PET-OMat-S (machine-learned potential) predicts that ZrAgSb in #62 has an E_f of -0.3 eV atom⁻¹.
r2SCAN meta-GGA predicts that Pt6Zn3Al2Ga in #65 has an E_f of -0.8 eV atom⁻¹.
GGA-PBEsol gives In5GaN3As3 in #8 an E_f of 0.0 eV atom⁻¹.
PET-OMat-S (machine-learned potential) predicts that Li3AgLu4Se8 in #164 has an E_f of -1.5 eV atom⁻¹.
WC gives Zn2SnGeN4 in #31 (remark: doubtful: it includes the strain energy of another functional's geometry) an E_f of -0.3 eV atom⁻¹.
GGA-PBEsol gives VWFe in #129 an E_f of -0.1 eV atom⁻¹.
PET-OMAD-S (machine-learned potential) gives MgHg2Zn3Se6 in #8 an E_f of -0.6 eV atom⁻¹.
WC predicts that Rb4NaInLi2Te4 in #121 has an E_f of -1.0 eV atom⁻¹.
rSCAN gives V2Ir3Zn in #123 (remark: doubtful: it includes the strain energy of another functional's geometry) an E_f of -0.5 eV atom⁻¹.
r2SCAN meta-GGA gives Nb4Sn3 in #139 an E_f of -0.1 eV atom⁻¹.
HSE06 hybrid DFT gives Pb2ZrTiO6 (PZT 50/50) in #123 (remark: doubtful: it includes the strain energy of another functional's geometry) an E_f of -2.4 eV atom⁻¹.
SevenNet-0 (machine-learned potential) gives MgZrCoIn in F-43m an E_f of -0.1 eV atom⁻¹.